When gaseous CaCp2 is calculated with PBE0-D3(BJ), the d(Ca-C), centre to ligand is 2.615 angstrom, the partial charge on the central Ca from IAO population analysis is 1.90 e and the QTAIM atomic charge q(Ca) at the central atom is 1.51 e.